Calculated properties

[r²SCAN] amorphous In-Ga-Zn oxide (In:Ga:Zn = 4:2:3), O atom (bonded to 2 Ga and 2 Zn; 2.99 Å from the defect) at an O vacancy (charge 0; the missing O was bonded to 2 In and 2 Zn; nearest metals In at 1.7 Å, In at 2.2 Å, Zn at 2.2 Å, Zn at 2.6 Å and In at 3.4 Å) (remark: such values missed their lab check; a learned potential made the glass): quadrupole coupling C_Q of ¹⁷O = 2.86 MHz, field-gradient asymmetry η = 0.69